Calculated properties

- 5-layer WS₂ with AbA BcB AbA CaC AbA stacking, stacking listed bottom to top, anions in uppercase: rev-vdW-DF2 (remark: not checked against measurements) mean on-site electrostatic potential of layer 2 with respect to that of layer 1 (layers labeled from the bottom) -51.4 mV, mean on-site electrostatic potential of layer 3 with respect to that of layer 2 (layers labeled from the bottom) 60.3 mV, mean on-site electrostatic potential of layer 4 with respect to that of layer 3 (layers labeled from the bottom) 60.7 mV, mean on-site electrostatic potential of layer 5 with respect to that of layer 4 (layers labeled from the bottom) -68.5 mV
- gaseous SnO2, name: tin dioxide: ωB97M-V//ωB97X-D3(BJ) energy change of the cation on relaxation from the neutral geometry -0.23 eV, negative-ion energy change on relaxing from the neutral's geometry -1.03 eV
- amorphous Al2O3 between W(110) electrodes, model's 2 Al atoms bonded to three O and three W in the amorphous Al2O3 in a stack: PBEsol on r2SCAN geometries (remark: atoms' shifts narrowly missed their lab check; one small model of the interface; the stack has a lower, rebuilt form; the shift's zero is unsure by a few tenths of an eV; the frozen core made Al's shifts 12% off in test molecules) average initial-state Al 2p core-level shift relative to the mean line in amorphous Al₂O₃ 3 to 5.5 Å from the metal -0.24 eV, min. initial-state Al 2p BE shift vs. the mean BE in a-Al₂O₃, 3–5.5 Å from the metal -0.28 eV, max. initial-state Al 2p BE shift vs. the mean BE in a-Al₂O₃, 3–5.5 Å from the metal -0.20 eV
- reaction MoO2I2(g) + CH3OH(g) → Mo(s) + HCHO(g) + O2(g) + 2 HI(g): optB88-vdW//rev-vdW-DF2 (remark: this method missed its lab check, putting depositions too far uphill) electronic contribution to the reaction energy 6.79 eV, reaction free energy at 200 °C with each gas at 1 bar 5.22 eV, reaction free energy at 300 °C with each gas at 1 bar 4.97 eV, reaction free energy at 400 °C with each gas at 1 bar 4.71 eV
- gaseous Cu(nacnac)(NH3), name: ammine(N,N'-dimethyl-2,4-pentanediiminato)copper: B2GP-PLYP-D3(BJ)//ωB97X-D3(BJ) (remark: not checked against measurements; the ion is at best metastable; a dipole-bound anion wouldn't show in this basis) adiabatic electron affinity (anion is a weakly bound complex of fragments) -0.70 eV
- one added water molecule (whole or as two hydroxyls) in amorphous In-Zn oxide (In:Zn = 1:2), at a site beside a void where it rests at charge 0 as two hydroxyls, with O bonded to Zn at 1.96 Å, Zn at 1.99 Å, In at 2.21 Å, and O bonded to Zn at 1.95 Å, Zn at 2.11 Å: HISS (remark: a learned potential made the glass; not checked against measurements, and a related check on crystals missed; one site in one model) ΔE(molecule → 2 OH) -0.18 eV
- tetragonal (P42/nmc) phase of HfO₂ doped with Cd on 9.38% of cation sites, with 4.69% of the O sites vacant for charge compensation, unstressed, disorder represented by a single Hf₂₉Cd₃O₆₁ quasirandom cell: r²SCAN (remark: not checked against measurements; the tetragonal cell is distorted, and is tetragonal only on average) calculated band gap (counting any defect levels) 4.08 eV
- the reaction Si(CH3)2* → SiCH3* + CH3* on Ir(111): optB88-vdW//rev-vdW-DF2 (remark: not checked against measurements) energy of reaction with all species adsorbed separately -0.36 eV